Calculated properties

Task: estimate the r²SCAN-D4/SMD//B3LYP-D4 result for the solution-phase oxidation by HO<sub>2</sub>⁻ of the Ge–Si linkage in GeH<sub>2</sub>(SiH<sub>3</sub>)–SiH<sub>3</sub> (a cluster mimicking SiGe, with water as solvent) (stepwise oxidation mechanism, 4 additional explicit waters, etchant concentration 1 mol/L) (remark: this method missed its lab check).
Answer: G<sub>rel</sub> of the reactant complex (RC) at 25 °C, with the infinitely separated reactants set to zero 22.5 kJ/mol, G(TS1) − G(separated reactants) for Si–O formation at 25 °C 32.7 kJ/mol, IM1 Gibbs energy minus the sum of the isolated reactant Gibbs energies (bond unbroken, T = 25 °C) 19.8 kJ/mol, ΔG<sub>TS2</sub> relative to the free reactants (Ge-Si breaking, T = 25 °C) 45.2 kJ/mol, G<sub>IM2</sub> − ΣG(isolated reactants) at 25 °C (bond-cleaved intermediate with the vacated site unoccupied) 23.0 kJ/mol and Gibbs energy of the third transition state relative to the separated reactants (Ge-O forms, O-O breaks and H transfer, 25 °C) 41.1 kJ/mol